tetragonal K4Cr3Cl10 (I4/mmm, No. 139) / r2SCAN+U+rVV10 / N(EF): 0.13 per eV per atom
ZnGa2SiAs4 (I-42m) / r2SCAN + spin-orbit coupling / spin-orbit split-off energy: 0.30 eV / valence-band spin splitting: 1 meV / spin-splitting parameter α of the valence band: 0.15 eV Å / conduction-band spin splitting: 0.00 meV
ScIrAl5 (P4/mmm) / r2SCAN / CIE L*: 78 / a* coordinate in CIELAB color space: -2 / b*: 2 / chroma in the CIE L*a*b* colour space: 3
C7H4N3OTl (P21/c) / r2SCAN+rVV10 / effective mass of electrons: 3.30 m_e
monoclinic silver dimolybdate / r2SCAN / closest Mo–O contact distance: 1.74 Å / closest Ag–O contact distance: 2.30 Å
Cs4Ca3Cl10 (I4/mmm) / r2SCAN + spin-orbit coupling / bandgap (r2SCAN, SOC included): 6.02 eV
orthorhombic SrZn5 (Cmcm, No. 63) / r2SCAN / average Sr Bader charge: 1.35 e / average Zn Bader charge: -0.27 e
hexagonal SrNi2In9 (P6/mmm, No. 191) / r2SCAN / Ni 3d orbital occupancy per atom: 8.9 / occupied Ni 3d band center relative to the Fermi level: -2.24 eV / In 5s orbital occupancy per atom: 1.2 / occupied In 5s band center relative to the Fermi level: -5.70 eV / In 5p orbital occupancy per atom: 2.1 / occupied In 5p band center relative to the Fermi level: -3.69 eV